DFT results

| Formula | System | Method | Remark | ΔE_seg for the most stable segregation site, bulk Mo substitutional reference (negative = attractive) [eV] |
|---|---|---|---|---|
| Re solute at the Σ11 (332)/[1-10] symmetrical tilt grain boundary of bcc Mo | one segregated atom for every 0.93 nm² of boundary | RPBE | the same calculation in r2SCAN missed its lab check | -0.48 |